Simulation summary

With PBEsol, we obtain for Sn₈Ge₃C₅ (Pm) an electronic density of states near the Fermi level (within about 0.4 eV) of 0.303 states/eV per atom.

With HSEsol, we obtain for Ru₄Nb₄CN₃ (Pmm2) (remark: doubtful: it includes the strain energy of another functional's geometry) an energy difference ΔE with respect to the I4mm ordered configuration of -3.487 meV per atom.

Calculations on CoPd (Pmma) (+3% biaxial strain in the (001) plane, other dimensions held) with PBEsol+DMFT yield a largest long-lived d-shell local moment in the paramagnetic state of 1.800 μ_B and a largest instantaneous d-shell magnetic moment of 1.956 μ_B.

With MS-B86bl, we obtain for Cu₄Ni₂PtCo (I4mm) a net magnetization of 0.35 Bohr magnetons per atom.